RPBE predicts that substitutional Al in diamond-cubic germanium (Fd-3m) (defect charge -1, -43m point symmetry, lattice constant taken from experiment) has an average Al–Ge bond length (4 bonds of the defect Al, 64-site supercell, single k-point) of 2.431 Å.